{"formula": "RbCuZrS3", "sg": "Cmcm", "xc": "r2SCAN+rVV10", "reaction energy for loss of solid sulfur [eV per S atom]": 1.86, "first-step mass loss due to S release [%]": 7.1}
{"formula": "magnesium scandium sulfide thiospinel", "xc": "r2SCAN+rVV10", "reaction energy for loss of solid sulfur [eV per S atom]": 1.96, "first-step mass loss due to S release [%]": 4.6}
{"formula": "potassium copper niobium sulfide K2CuNbS4", "sg": "Fddd, No. 70", "xc": "r2SCAN+rVV10", "reaction energy for loss of solid sulfur [eV per S atom]": 0.99, "first-step mass loss due to S release [%]": 7.1}
{"formula": "potassium yttrium sulfide KYS2", "sg": "R-3m, No. 166", "xc": "r2SCAN+rVV10", "reaction energy for loss of solid sulfur [eV per S atom]": 4.21, "first-step mass loss due to S release [%]": 16.7}
{"formula": "barium copper scandium sulfide BaCuScS3", "sg": "Cmcm, No. 63", "xc": "r2SCAN+rVV10", "reaction energy for loss of solid sulfur [eV per S atom]": 1.73, "first-step mass loss due to S release [%]": 4.7}
{"formula": "AcPS4Th2", "sg": "P2_12_12_1, No. 19", "xc": "r2SCAN+rVV10", "remark": "the crystal is unstable", "reaction energy for loss of solid sulfur [eV per S atom]": 1.63}
{"formula": "strontium scandium sulfide Sr2Sc2S5", "sg": "Cmcm, No. 63", "xc": "r2SCAN+rVV10", "remark": "the crystal is unstable", "reaction energy for loss of solid sulfur [eV per S atom]": 1.44}
{"formula": "Th2Ni3S2", "sg": "P21/m", "case": "species: S", "xc": "DFT (r2SCAN)", "reaction energy for loss of solid sulfur [eV per S atom]": 2.98, "first-step mass loss due to S release [%]": 2.7}
{"formula": "CuScS2", "sg": "P3m1", "xc": "r2SCAN+rVV10", "reaction energy for loss of solid sulfur [eV per S atom]": 0.97, "first-step mass loss due to S release [%]": 9.3}
{"formula": "sodium magnesium indium sulfide Na2MgIn2S5", "sg": "R3m, No. 160", "xc": "r2SCAN+rVV10", "remark": "the crystal is unstable", "reaction energy for loss of solid sulfur [eV per S atom]": 1.56}
{"formula": "GeS4Sr2", "sg": "P2_1/m, No. 11", "xc": "DFT (r2SCAN)", "reaction energy for loss of solid sulfur [eV per S atom]": 0.79, "first-step mass loss due to S release [%]": 17.0}
{"formula": "1T-zirconium disulfide", "xc": "DFT (r2SCAN)", "reaction energy for loss of solid sulfur [eV per S atom]": 1.39, "first-step mass loss due to S release [%]": 8.3}
{"formula": "Y2Mg2S5", "sg": "Cmcm", "xc": "r2SCAN+rVV10", "remark": "the crystal is unstable", "reaction energy for loss of solid sulfur [eV per S atom]": 1.90}
{"formula": "potassium gold tin sulfide K2Au2SnS4", "sg": "P-1, No. 2", "xc": "r2SCAN+rVV10", "reaction energy for loss of solid sulfur [eV per S atom]": 0.42, "first-step mass loss due to S release [%]": 4.5}